Calculated properties

crystal  symmetry  case  method  remark  result  observed
tetragonal UIrSi3(100) surface  I4mm, #107  d_slab = 6.2 Å  MS0  -  net magnetic moment μ 0.5 μB/atom  -
orthorhombic Si5Ge2Sn3  Imm2, #44  -  HSE  -  theoretical widest band gap in the vicinity of the Fermi level 0.461 eV; theoretical occupied-unoccupied gap 0.461 eV  -
trigonal NaCu4S4  P-3m1, #164  -  r²SCAN  -  unit-cell edge length a 3.795 Å; length of lattice vector c 12.06 Å  a = 3.83, c = 12.07 Å
triclinic Ti2Sn3SSe9  P1, #1  -  HSE06+D3(BJ)  doubtful: the average over energy may be far from the value at the Fermi level itself, and can even change the other way  density of states within about 0.4 eV of the Fermi energy 0.085 states/eV per atom  -
PbCd3Se2Te2  Cm  Cl substituting for Se (4-fold site), 1 in 8  N12  doubtful: it includes the strain energy of another functional's geometry  substitutional energy 0.1 eV  -
monoclinic MgRh2Zn3(010) surface  P21/m, #11  d_slab = 4.0 Å  GGA-PBEsol  -  surface energy γ 1.5 J/m^2  -
SrCr2As2  I4/mmm  neutral H interstitial, 25-atom cell  PBEsol+DMFT  not the ground state  max. long-lived d moment (PM state) 3.178 Bohr magnetons; max. instantaneous d moment 3.525 Bohr magnetons  -
pyrite-type GeN2  -  -  r²SCAN  -  theoretical min. direct gap 3.428 eV  -
hexagonal cesium dichlorobromide (CsBrCl2)  P63/mmc, #194  -  r²SCAN+D4  doubtful: it includes the strain energy of another functional's geometry  formation energy -1.3 eV/atom  -
orthorhombic Sc2CuSe  Cmcm, #63  -  TM  -  density of states within about 0.2 eV of the Fermi energy 0.625 states/eV per atom  -
hexagonal Zr3Ti3CoS2  P-62m, #189  -  BLYP  -  density of states within about 0.4 eV of the Fermi energy 0.846 states/eV per atom  -
rhombohedral Sc8C3NS3  R-3m, #166  neutral interstitial sulfur, cell size N_atoms = 30  DFT-LDA  -  density of states within about 0.4 eV of the Fermi energy 0.261 states/eV per atom  -
orthorhombic Ag2ClF2(001) surface  Fddd, #70  d_slab = 7.1 Å  HSE  -  workfunction 6.8 eV  -
Heusler MnCo2Si  Fm-3m, #225  gold incorporated on the silicon sublattice, 25% Au doping  r²SCAN  -  density of states within about 0.4 eV of the Fermi energy 0.522 states/eV per atom; spin polarization near EF -9.14 %; net μ_spin per cell 21.86 Bohr magnetons; largest local magnetic moment (spin contribution) 3.420 Bohr magnetons  -
rhombohedral indium(III) sulfide (In2S3)  R-3c, #167  ruthenium incorporated on the indium sublattice, sublattice concentration 1/12  GGA-PBEsol  -  net μ_spin per cell 0.996 Bohr magnetons; largest local magnetic moment (spin contribution) 0.583 Bohr magnetons  -
monoclinic Al3In3Ga2P2As6  Cm, #8  -  r²SCAN+rVV10  doubtful: it includes the strain energy of another functional's geometry  formation energy -0.5 eV/atom  -
AuBi2As  -  (11-20) film, about 10 Å thick, orientation given in the ordered crystal's axes, with silver in place of the outermost gold  HSE  -  workfunction 4.2 eV  -
K4OBr2  I4/mmm  -  HSEsol+SOC  -  theoretical electronic band gap 2.2 eV  -
tetragonal Cs2TlCl5  I4mm, #107  neutral chlorine monovacancy (1-fold site), 32-atom host supercell, chemical potentials taken from the elemental phases  GGA-PBEsol  -  energy of formation 1.6 eV  -
zirconium diiodide (ZrI2)  -  chlorine incorporated on the iodine sublattice (site 1 of 2) in a sheet, sublattice concentration 1/24  GGA-PBEsol  -  theoretical widest band gap in the vicinity of the Fermi level 0.402 eV; theoretical occupied-unoccupied gap 0.402 eV  -
monoclinic MgSn3O4  C2/m, #12  sheet, 2 monolayers  rVV10  -  conduction band minimum below the vacuum level 3.1 eV  -
orthorhombic Mg4Sn3(100) surface  Immm, #71  d_slab = 8.1 Å  MACE-MPA-0 (machine-learned potential)  -  surface energy γ 0.6 J/m^2  -
tetragonal TaCu2Zn3  P4/mmm, #123  neutral zinc monovacancy (14-fold site), 24-atom host supercell, chemical potentials taken from the elemental phases  PET-MAD-S 1.6 (machine-learned potential)  -  energy of formation 1.4 eV  -
rock-salt CdS  Fm-3m  V substituting for Cd, 6.25% V  PBEsol+DMFT  -  max. long-lived d moment (PM state) 3.062 Bohr magnetons; max. instantaneous d moment 3.189 Bohr magnetons  -
trigonal Pd2In3  P-3m1, #164  niobium incorporated on the palladium sublattice, 8.33% Nb doping  HSE  -  density of states within about 0.4 eV of the Fermi energy 0.292 states/eV per atom  -
orthorhombic In2TeS(110) surface  Pmn21, #31  d_slab = 12.5 Å  r²SCAN  -  conduction band minimum below the vacuum level 3.8 eV  -
La3NiSn  P63/mmc  Pb substituting for Sn, 1 in 6  BEEF-vdW  -  substitutional energy 0.3 eV  -
tetragonal Sr2Pd4P3Sb  P-4m2, #115  lead incorporated on the antimony sublattice, sublattice concentration 1/4  r²SCAN+SOC  -  density of states within about 0.4 eV of the Fermi energy 0.478 states/eV per atom  -
FrNa2Bi  -  (010) film, about 8 Å thick, orientation given in the ordered crystal's axes, with lithium in place of the outermost sodium  GGA-PBEsol  -  average nearest-neighbour interatomic distance 3.114 Å; z_max − z_min of the atomic positions 5.709 Å; nearest-neighbour separation between a substitutional atom and the host film 2.932 Å  -
Ti2TaRu6Al3  P-3m1  neutral Al vacancy (site 1 of 2), 36-atom cell  r²SCAN  -  mean outward relaxation of the nearest neighbours around the defect -0.033 Å; maximum host-atom displacement 0.043 Å  -
orthorhombic Sc2Pt5Ge  Pbam, #55  zirconium incorporated on the scandium sublattice, sublattice concentration 1/8  r²SCAN+D3(BJ)  -  density of states within about 0.4 eV of the Fermi energy 0.538 states/eV per atom  -
cubic Fr2TlAlF6  Fm-3m, #225  -  r²SCAN+D3(BJ)  -  cell volume per atom 19 Å3/atom  -